DFT-r2SCAN gives RuCo2NiSi8 [R3m] (-1.5% uniaxial strain along [11-20]) an electronic DOS in a window of about ±0.4 eV centered on the Fermi energy of 0.286 states/eV per atom, an energy relative to the unstrained structure of 1.475 meV atom⁻¹ and a stress along the uniaxial loading direction (positive for tension) of -2.309 GPa.